Simulation summary

compound; case; functional; remark; E_ads per H atom (reference ½ H2 gas, exothermic < 0) [eV]
W(110) surface bearing a layer of atomic H; 10.5 H atoms per nm²; rev-vdW-DF2; this method missed its lab check on pure metals; -0.72